{"formula": "substrate-free HfO₂ film 6 cation layers thick, cut parallel to the (100) plane of the non-polar Pbcn crystal", "case": "indexed on a 4.9 × 5.7 × 5.2 Å cell, with 2 H2O taken up on each face per 30 Å² cell", "xc": "one-shot HSE06 on r²SCAN+rVV10 orbitals and geometries", "remark": "not checked against measurements; sensitive to the arrangement of H", "ionisation potential shift relative to the clean slab (measured from the bulk valence band maximum, averaged over the two faces) [eV]": -0.57}